1. fluorinated α-Al2O3(0001), with 15.3 F per nm², reaction Al* + 3 F* + THF(g) → Al vacancy + AlF3(THF)(g) at a top Al atom (originally bonded to 3 O and 3 F), 1.37 nm² cell: RPBE//r2SCAN+rVV10 (remark: not checked against measurements) ΔE_rxn per atom removed (overall reaction) 1.20 eV
2. crystalline ZnF2 in P42/mnm, etch reaction ZnF2(s) + NH3(g) → ZnF2(NH3)(g): r2SCAN+rVV10 ΔE_rxn per atom removed (overall reaction) 1.87 eV
3. fluorinated m-HfO2(-111) with 18.3 F/nm², reaction Hf* + 4 F* + 2 Ga(NMe2)3(g) → Hf vacancy + HfF2(NMe2)2(g) + 2 GaF(NMe2)2(g) at a top Hf atom (originally bonded to already come out onto the surface, 6.3 Å from its site, and has 6 F), with surface reconstruction, 1.31 nm² surface cell: HSE06-D3(BJ)//r2SCAN+rVV10 (remark: r2SCAN+rVV10 missed its lab check on which materials etch; the surface has many rebuilt forms, and lower ones may exist; the surface is metastable, as it has a lower form) ΔE_rxn per atom removed (overall reaction) 3.41 eV
4. (10-10) surface of fluorinated wurtzite-type ZnO, 11.9 F atoms/nm², reaction Zn* + 2 F* + iPrOH(g) → Zn vacancy + ZnF(OiPr)(g) + HF(g) at a top Zn atom (originally bonded to 4 F and 1 O), 1.34 nm² surface cell: rev-vdW-DF2//r2SCAN+rVV10 (remark: r2SCAN+rVV10 missed its lab check on which materials etch; the surface is metastable, as it has a lower form) ΔE_rxn per atom removed (overall reaction) 2.47 eV
5. amorphous AlF3, reaction Al* + 3 F* + 2 SiBr4(g) → Al vacancy + AlFBr2(g) + 2 SiFBr3(g) at a top Al atom (originally bonded to 5 F), 1.39 nm² surface cell: RPBE//r2SCAN+rVV10 (remark: r2SCAN+rVV10 missed its lab check on which materials etch; one site of one small amorphous model) ΔE_rxn per atom removed (overall reaction) 1.90 eV
6. crystalline ZrF4 in C2/c, etch reaction ZrF4(s) + 4 NH3(g) → Zr(NH2)4(g) + 4 HF(g): rev-vdW-DF2//r2SCAN+rVV10 (remark: only r2SCAN+rVV10 has a lab check's verdict) ΔE_rxn per atom removed (overall reaction) 7.01 eV
7. chlorinated m-HfO2(-111) with 9.2 Cl/nm², reaction Hf* + 4 Cl* + 3 HCOOH(g) → Hf vacancy + HfCl(HCOO)3(g) + 3 HCl(g) at a top Hf atom (originally bonded to 4 O and 3 Cl), 1.31 nm² surface cell: rev-vdW-DF2//r2SCAN+rVV10 (remark: r2SCAN+rVV10 missed its lab check on which materials etch; includes the strain of a crowded layer; may include a rearrangement of the surface) ΔE_rxn per atom removed (overall reaction) 0.83 eV
8. HfF4 (100) with one HfF4 unit added, reaction Hf* + 4 F* + 3 HCl(g) → HfFCl3(g) + 3 HF(g) at the added Hf atom (originally bonded to 6 F), 1.52 nm² surface cell: RPBE//r2SCAN+rVV10 (remark: r2SCAN+rVV10 missed its lab check on which materials etch) ΔE_rxn per atom removed (overall reaction) 0.54 eV
9. amorphous HfF4, reaction Hf* + 4 F* + HCOOH(g) → Hf vacancy + HfF3(HCOO)(g) + HF(g) at a top Hf atom (originally bonded to 6 F), 1.39 nm² cell: HSE06-D3(BJ)//r2SCAN+rVV10 (remark: r2SCAN+rVV10 missed its lab check on which materials etch; one site of one small amorphous model) ΔE_rxn per atom removed (overall reaction) 2.92 eV
10. clean β-Ga2O3(010) surface, reaction Ga* + 3 CF3COOH(g) → Ga vacancy holding 3 H + Ga(CF3COO)3(g) at a top Ga atom (originally bonded to 3 O), 1.37 nm² surface cell: HSE06-D3(BJ)//r2SCAN+rVV10 (remark: r2SCAN+rVV10 missed its lab check on which materials etch; the surface is metastable, as it has a lower form) ΔE_rxn per atom removed (overall reaction) -3.07 eV
11. NiCl2 (10-14) surface, reaction Ni* + 2 Cl* + 2 Hhfac(g) → Ni vacancy + Ni(hfac)2(g) + 2 HCl(g) at a top Ni atom (originally bonded to 5 Cl), 1.44 nm² surface cell: HSE06-D3(BJ)//r2SCAN+rVV10 (remark: r2SCAN+rVV10 missed its lab check on which materials etch; a structure isn't fully relaxed; another spin state is close in energy) ΔE_rxn per atom removed (overall reaction) 2.82 eV
12. GaF3(01-12) at its fivefold site, reaction Ga* + 3 F* + Sn(acac)2(g) → Ga vacancy + GaF2(acac)(g) + SnF(acac)(g) at a top Ga atom (originally bonded to 5 F), 2.01 nm² surface cell: r2SCAN+rVV10 (remark: this method missed its lab check on which materials etch) ΔE_rxn per atom removed (overall reaction) 3.44 eV